DFT results

1. S2Sb2Te (space group R3m): diffusion Monte Carlo on cohesion (with LDA's fixed nodes) cohesive energy by diffusion Monte Carlo 2.93 eV per atom
2. CaAl2C2 (space group P-3m1): diffusion Monte Carlo on cohesion (with LDA's fixed nodes) cohesive energy by diffusion Monte Carlo 5.17 eV per atom
3. BaI4Li2 (space group I422): diffusion Monte Carlo on cohesion (with LDA's fixed nodes) cohesive energy by diffusion Monte Carlo 3.20 eV per atom
4. O4SeTe (space group P21): diffusion Monte Carlo on cohesion (with LDA's fixed nodes) cohesive energy by diffusion Monte Carlo 3.41 eV per atom
5. Be2SSe (space group I-42d): diffusion Monte Carlo on cohesion (with LDA's fixed nodes) cohesive energy by diffusion Monte Carlo 4.18 eV per atom
6. SiB2CS2 (space group P3m1): diffusion Monte Carlo on cohesion (with LDA's fixed nodes) cohesive energy by diffusion Monte Carlo 5.50 eV per atom
7. cesium acetylide (space group P-62m): diffusion Monte Carlo on cohesion (with LDA's fixed nodes) cohesive energy by diffusion Monte Carlo 4.02 eV per atom
8. Ba2O7Sb2 (space group Imma): diffusion Monte Carlo on cohesion (with LDA's fixed nodes) cohesive energy by diffusion Monte Carlo 4.93 eV per atom
9. chalcopyrite BeSiAs2 (space group I-42d): diffusion Monte Carlo on cohesion (with LDA's fixed nodes) cohesive energy by diffusion Monte Carlo 3.79 eV per atom
10. MgP2S2Si2 (space group Fdd2): diffusion Monte Carlo on cohesion (with LDA's fixed nodes) cohesive energy by diffusion Monte Carlo 4.10 eV per atom
11. calcite-type aluminum orthoborate: diffusion Monte Carlo on cohesion (with LDA's fixed nodes) cohesive energy by diffusion Monte Carlo 6.60 eV per atom
12. potassium metasilicate (space group Cmcm): diffusion Monte Carlo on cohesion (with LDA's fixed nodes) cohesive energy by diffusion Monte Carlo 4.99 eV per atom